[r2SCAN+rVV10] ZnMe2 adsorbed on β-Si3N4(0001) with 6.0 NH2 and 6.0 NH per nm², coverage 0.67 per nm², intact: shortest bond from adsorbate Zn to surface N = 2.20 Å, largest change in Zn-C bond length on adsorption = 0.051 Å